First-principles data

We ran DFT-r2SCAN on Al2 O5 Ti1 [Cmc2₁] and found that its mh* along c is 1.6 mₑ, its hole mass along the b-axis is 2.6 mₑ and its hole effective mass along a is 5.9 mₑ.

When Mn2 Na1 O8 Rb3 [P3̄m1] is calculated with r2SCAN+U, the valence-band hole effective mass within the ab plane is 4.4 mₑ and the mh* along c is 12 mₑ.